Computed values

| Compound | Space group | Method | Inverse screening length [Å⁻¹] |
|---|---|---|---|
| ordered Ge₀.₂Si₀.₈C | Imm2 | a fit to the RPA's screening (on r2SCAN's bands) | 1.44 |
| Sc₁₀TaNb₉O₄₀ | P2 | a fit to the RPA's screening (on r2SCAN's bands) | 1.41 |
| Ga7AsN6 | R3 | a fit to the RPA's screening (on r2SCAN's bands) | 1.37 |
| Hf₂O₃Se | P2₁ | a fit to the RPA's screening (on r2SCAN's bands) | 1.39 |
| BeGaAsTe | R3m | a fit to the RPA's screening (on r2SCAN's bands) | 1.21 |
| TlGaO₂ | R32 | a fit to the RPA's screening (on r2SCAN's bands) | 1.31 |
| LiAlO2 | P41212 | a fit to the RPA's screening (on r2SCAN's bands) | 1.36 |
| BeSeO₄ | C222₁ | a fit to the RPA's screening (on r2SCAN's bands) | 1.41 |
| Cu2InAlSe4 | I-4 | a fit to the RPA's screening (on r2SCAN's bands) | 1.20 |
| SiC | P4₂/mnm | a fit to the RPA's screening (on r2SCAN's bands) | 1.42 |
| orthorhombic ZnSiN2 | Pna21 | a fit to the RPA's screening (on r2SCAN's bands) | 1.45 |
| Cs₂GeO₃ | C2/m | a fit to the RPA's screening (on r2SCAN's bands) | 1.30 |